Calculated properties

[hybrid DFT (HSE06)] HfNi₆Ge₆ (P6/mmm), -0.75% equibiaxial strain in (0001): mean density of states in a window of roughly ±0.4 eV centred on E_F = 0.390 states/eV per atom, E(ε) − E(0) = 1.573 meV per atom, mean biaxial stress (tension positive) = -2.394 GPa
[PET-MAD-S 1.6 (machine-learned potential)] kesterite Cu₂ZnSiS₄ (I-4): arithmetic mean of the Voigt and Reuss shear moduli = 32.88 GPa, VRH-averaged elastic modulus E = 86.75 GPa, single-crystal elastic constant C11 = 106.1 GPa, single-crystal elastic constant C12 = 65.67 GPa, single-crystal elastic constant C13 = 67.16 GPa, single-crystal elastic constant C33 = 106.7 GPa
[PBEsol+DMFT] Fe3Pt5CoNi (Pm): maximum long-time d-shell magnetic moment in the paramagnetic phase = 2.651 μB, largest instantaneous d-electron local moment = 2.864 μB
[AM05] Mo₃InC₂ (P6₃/mmc): mean density of states in a window of roughly ±0.4 eV centred on E_F = 0.687 states/eV per atom